HSE06 run on AgNa2SbBr6 (space group No. 146), neutral vacant bromine site (site 1 of 2), 40-atom supercell, elemental reference states (remark: doubtful: it includes the strain energy of another functional's geometry) finished: E_f = 2.28 eV
r2SCAN run on Ru4Cs2AsP3 (space group No. 38) finished: polycrystalline transverse sound velocity = 2.285 km/s, Debye temperature from elastic constants = 264.4 K
EAM (force field) run on AlPtW3Mo2Ti (space group No. 1) finished: shear modulus (VRH average) = 99.31 GPa, Young's modulus E in the Hill approximation = 263.8 GPa, highest Γ-point phonon frequency of the simulation cell = 393.5 cm⁻¹, mixing energy relative to TiMo5PtAl and TiW5PtAl in the Pmm2 structure = 1.611 meV/atom, VRH Poisson's ratio = 0.328, polycrystalline longitudinal sound velocity = 5.544 km/s
r2SCAN run on WMoTi2Ge4Si4 (space group No. 21) finished: DOS near EF (about ±0.4 eV) = 0.333 states/eV per atom, shear modulus (VRH average) = 110.9 GPa, Young's modulus E in the Hill approximation = 268.4 GPa, mixing energy relative to TiWGe2Si2 and TiMoGe2Si2 in the F222 structure = -0.167 meV/atom, VRH Poisson's ratio = 0.211, polycrystalline longitudinal sound velocity = 6.397 km/s